| crystal | symmetry | case | functional | remark | result |
|---|---|---|---|---|---|
| 3C-SiC | F-43m | Sn on C's site | r²SCAN | may be far off, from a poor partition | Bader charge of the Sn atom (defect charge +1) -1.04 e; Bader charge of the Sn atom (defect charge 0) -1.37 e |
| bare (100)-oriented germanium surface with asymmetric dimers in a primitive (2×2) pattern | - | C atom (bonded to H, N and C; one of 2 alike) of intact adsorbed pyridine, adsorbed at a surface density of 0.78 × 10¹⁴ per cm² | PBEsol ΔSCF on r²SCAN+rVV10 geometries | less sure, as electrons probably drifted into a level that the hole pulls down | core-level C 1s binding energy (from the vacuum level of the adsorbate-free surface, calibrated to one measured line) 290.50 eV |